We ran r²SCAN+rVV10 on Sc/Cl co-substituted polar orthorhombic Hf$_{0.5}$Zr$_{0.5}$O$_{2}$, Sc at 6.25% of the cation sublattice and Cl at 3.12% of the anion sublattice (stress-free, one quasi-random Hf15Zr15Sc2O62Cl2 cell, uniform polarization reversal with the polar and spacer layers swapping roles) and found that its mean distance moved by the anions relative to the cations is 0.539 Å and its effective anion charge averaged over the switching path is -1.90 e.
When Pca2₁ Hf$_{0.25}$Zr$_{0.75}$O$_{2}$ with 6.25% Gd on cation sites, compensated by vacancies on 1.56% of O sites (stress-free, one quasi-random Zr23Hf7Gd2O63 cell, uniform polarization reversal with oxygen crossing the cation planes, through Pbcm) is calculated with r²SCAN+rVV10, the mean distance moved by the anions relative to the cations is 0.706 Å and the effective anion charge averaged over the switching path is -2.02 e.
We ran r²SCAN+rVV10 on La/H co-substituted polar orthorhombic ZrO$_{2}$, La at 6.25% of the cation sublattice and H at 3.12% of the anion sublattice (stress-free, one quasi-random Zr30La2O62H2 cell, uniform polarization reversal with oxygen crossing the cation planes, through Pbcm) and found that its mean distance moved by the anions relative to the cations is 0.721 Å and its effective anion charge averaged over the switching path is -1.95 e.